First-principles data

vdW-DF-cx run on H-phase AlTi2C, Ge-for-C substitution, on 1 of 8 sublattice sites finished: N(E) within ~0.4 eV of EF = 0.444 states/eV per atom
HSE03 run on In2Se (C2/m, monoclinic) finished: N(E) within ~0.4 eV of EF = 0.165 states/eV per atom
r2SCAN+SOC run on Rh8Sr3B6 (Fmmm, orthorhombic), N-for-B substitution (5-fold site), on 1 of 12 sublattice sites finished: N(E) within ~0.4 eV of EF = 0.260 states/eV per atom
r2SCAN meta-GGA run on IrBa6O2 (C2/m, monoclinic), Ca-for-Ba substitution (next to 3 O), on 1 of 18 sublattice sites finished: N(E) within ~0.4 eV of EF = 0.651 states/eV per atom
r2SCAN meta-GGA run on ScGe2 (C2/c, monoclinic), Si-for-Ge substitution (site 2 of 3), on 1 of 32 sublattice sites finished: N(E) within ~0.4 eV of EF = 0.382 states/eV per atom
DFT-LDA run on Pt4IrCo3Si4 (I-42m, tetragonal) finished: N(E) within ~0.4 eV of EF = 0.773 states/eV per atom
GGA-PBEsol run on Heusler InAu2Zr (Fm-3m, cubic), neutral interstitial H atom, 32-atom host supercell finished: N(E) within ~0.4 eV of EF = 0.391 states/eV per atom
r2SCAN+rVV10 run on NiHfGe2 (P4/nmm, tetragonal) finished: N(E) within ~0.4 eV of EF = 0.580 states/eV per atom
rVV10 run on TiClI2 (Ama2, orthorhombic) finished: N(E) within ~0.4 eV of EF = 0.934 states/eV per atom, spin polarization ratio near the Fermi energy = 24.41 %, maximum atom-resolved spin moment = 0.147 μ_B
GGA-PBEsol run on Pd2ZrSb (P63/mmc, hexagonal), As-for-Sb substitution, on 1 of 8 sublattice sites finished: N(E) within ~0.4 eV of EF = 0.558 states/eV per atom
r2SCAN+rVV10 run on W2Ir3Co3 (Amm2) finished: N(E) within ~0.4 eV of EF = 0.536 states/eV per atom, spin polarization ratio near the Fermi energy = 7.97 %, maximum atom-resolved spin moment = 1.308 μ_B
GGA-PBEsol run on AlCoLa (Pbcm, orthorhombic), Rh-for-Co substitution, on 1 of 8 sublattice sites finished: N(E) within ~0.4 eV of EF = 0.762 states/eV per atom
r2SCAN meta-GGA run on Ag5In3 (Cmmm), Cd substituting for In (next to 8 Ag and 4 In), 1 in 12 finished: N(E) within ~0.4 eV of EF = 0.290 states/eV per atom
GGA-PBEsol run on Mn3CrS6 (R-3, rhombohedral) finished: N(E) within ~0.4 eV of EF = 0.575 states/eV per atom, spin polarization ratio near the Fermi energy = -15.07 %, maximum atom-resolved spin moment = 2.323 μ_B
r2SCAN+D3(BJ) run on MoV3Ta2 (R-3m, rhombohedral), neutral interstitial N atom, 24-atom host supercell finished: N(E) within ~0.4 eV of EF = 0.536 states/eV per atom
HSE06 hybrid DFT run on Co3CeB2 (P6/mmm, hexagonal), neutral Co vacancy, 36-atom host supercell finished: N(E) within ~0.4 eV of EF = 0.427 states/eV per atom